First-principles data

Nb4TiCN4 (R3m), on the lattice of Nb4CrCN4; PBEsol; calculated energy gap: 0.00 eV
Pt3SeS5, sheet; RPBE; calculated energy gap: 1.83 eV
Nb3SnSe2S6, sheet, +6% biaxial strain in its plane; PBE; calculated energy gap: 0.00 eV
yttrium aluminum nitride YAlN2 (P3m1); HSE06@PBE; calculated energy gap: 2.71 eV